{"compound": "trigonal WTiSSe3", "space_group": "P3m1", "system": "+3% biaxial strain in the (0001) plane, other dimensions held", "method": "r2SCAN+rVV10", "theoretical bandgap energy [eV]": 0.00}
{"compound": "orthorhombic HgBe2S2Se", "space_group": "Imm2", "method": "PW91", "directionally averaged hole effective mass (harmonic mean) [m_e]": 0.731}
{"compound": "rhombohedral Ge3Si3N8", "space_group": "R3", "method": "GGA-PBE", "electron effective mass m* [m_e]": 0.34}
{"compound": "orthorhombic silicon(IV) oxide", "space_group": "Ima2", "experiment": "SiO2 (amorphous): electron mass = 0.5 m_e (film, tunnelling effective mass, thermally grown thin oxide, Fowler-Nordheim tunnelling)", "method": "GGA-PBEsol", "electron effective mass m* [m_e]": 0.60}